| crystal | space group | case | method | remark | result |
|---|---|---|---|---|---|
| TlInCl₆ | C2, No. 5 | -2.4% biaxial strain in the (001) plane | rev-vdW-DF2 | - | volume 26.3 Å³ per atom |
| Rb₂SiH₅F | I4mm, No. 107 | - | AM05 | - | elastic constant C33 26.04 GPa; elastic constant C44 8.71 GPa; Poisson's ratio (Hill average) 0.267; longitudinal speed of sound in a polycrystal 3.314 km/s; transverse speed of sound in a polycrystal 1.869 km/s; elastic Debye temperature 248.8 K |
| beta1-Cu3Al | Fm-3m | -0.5% uniaxial strain along [111] | r2SCAN meta-GGA | - | volume 12.1 Å³ per atom |
| TaMnSe₅ | P2₁/m, No. 11 | - | DFT (PBEsol) | not the ground state | density of states within about 0.4 eV of the Fermi level 0.308 states/eV per atom; spin polarisation near the Fermi level 51.89 %; largest spin moment on one atom 3.850 μB |
| Nb₄Si₄BiSb₃ | I4mm, No. 107 | - | DFT (PBEsol) | - | formation energy -0.46 eV per atom |
| MoWAl₁₀ | P312, No. 149 | - | EAM (force field) | - | elastic constant C44 14.43 GPa; Poisson's ratio (Hill average) 0.364; longitudinal speed of sound in a polycrystal 4.642 km/s; transverse speed of sound in a polycrystal 2.145 km/s; elastic Debye temperature 279.8 K |
| Cs₂MgI₄ | P2₁/m, No. 11 | - | PET-MAD-S 1.6+D3(BJ) (machine-learned potential) | without LO-TO splitting | highest zone-center phonon 282 cm⁻¹ |
| carbon ditelluride (CTe₂) | R3̄c, No. 167 | at 1 GPa | HSE06+D3 | - | theoretical band gap 1.32 eV |
| Sr₃Sc₂ZrO₉ | P3̄m1, No. 164 | - | TM | - | density of states within about 0.4 eV of the Fermi level 0.727 states/eV per atom |
| WMoGeSi₃ | P4mm, No. 99 | - | optB88-vdW | - | density of states within about 0.2 eV of the Fermi level 0.114 states/eV per atom |
| Sc₂ZrPd | P4/mmm, No. 123 | - | DFT (PBEsol) | - | elastic Debye temperature 328.4 K |
| Cu₂HgGeSTe₃ | Cm, No. 8 | - | DFT (PBEsol) | - | density of states within about 0.2 eV of the Fermi level 0.070 states/eV per atom |